Calculated properties

* tetragonal WSi2 (101)/monoclinic B4C (010) stack: r2SCAN+rVV10 (remark: this method failed a lab check: work of separation) work of separation W_sep 2.77 J/m^2
* tetragonal NbAs (001)/trigonal Hf2N2S (01-11) stack: r2SCAN+rVV10 (remark: this method failed a lab check: work of separation) work of separation W_sep 1.19 J/m^2
* cubic Si (100)/cubic Ge (100) stack, fit 2: r2SCAN+rVV10 ideal work of separation 2.77 J/m^2, potential step due to the interface dipole -0.02 eV
* tetragonal AlGaAs2 (001) [zincblende (100)]/tetragonal Ba3In2O6 (001) stack: r2SCAN+rVV10 work of separation W_sep 1.36 J/m^2
* β-MoTe2 (001)/monoclinic Ga2S3 (010) stack: r2SCAN+rVV10 (remark: this method failed a lab check: work of separation) work of separation W_sep 0.26 J/m^2
* fluorite-type PtIn2 (111)/rhombohedral NiS (11-20) stack: r2SCAN+rVV10 work of separation W_sep 1.16 J/m^2, shortest interatomic distance across the interface 2.39 Å, contact potential difference Φ(PtIn2) − Φ(NiS) -1.28 eV
* cubic In2O3 (100)/pyrochlore Ca2Ta2O7 (100) stack: r2SCAN+rVV10 work of separation W_sep 2.07 J/m^2, interfacial dipole shift 0.33 eV
* tetragonal NbP (001)/rock-salt PaAs (100) stack: r2SCAN+rVV10 (remark: the work of separation and contact potential missed their lab checks) work of separation W_sep 1.98 J/m^2, contact potential difference Φ(NbP) − Φ(PaAs) 1.28 eV
* tetragonal Ni3P (110)/tetragonal NbP (001) stack: r2SCAN+rVV10 (remark: the work of separation and contact potential missed their lab checks) work of separation W_sep 2.41 J/m^2, contact potential difference Φ(Ni3P) − Φ(NbP) 0.28 eV
* cubic CaF2 (111)/hexagonal ZnS (0001)A [4H polytype] stack: r2SCAN+rVV10 work of separation W_sep 0.68 J/m^2, shortest interatomic distance across the interface 2.15 Å
* rhombohedral ScBO3 (10-14)/SiO2 (001) [P41212] stack: r2SCAN+rVV10 work of separation W_sep 1.35 J/m^2
* cubic Cu3TaS4 (100)/orthorhombic La3TaO7 (100) stack: r2SCAN+rVV10 work of separation W_sep 1.00 J/m^2, interfacial dipole shift 3.04 eV